crystal, system, functional, remark, result
amorphous ternary oxide containing gallium and zinc in a mole ratio of 2 to 1, "Ga atom (bonded to 4 O; 3.20 Å from the defect) at an O vacancy holding one H (charge +1; as H on metal; the missing O was bonded to 3 Ga; nearest metals Ga at 1.8 Å, Ga at 2.0 Å, Ga at 2.3 Å, Zn at 3.2 Å and Ga at 3.3 Å)", HSE06 on r2SCAN geometries, such values missed their lab check; a learned potential made the glass, quadrupole coupling C_Q of ⁷¹Ga 19.1 MHz
gaseous SbO, name: antimony monoxide, CCSD(T)//ωB97X-D3(BJ), not checked against measurements, vertical ionization energy 7.93 eV; adiabatic ionization energy 7.98 eV; vertical electron affinity 1.33 eV; adiabatic electron affinity 1.46 eV; anion vertical detachment energy 1.44 eV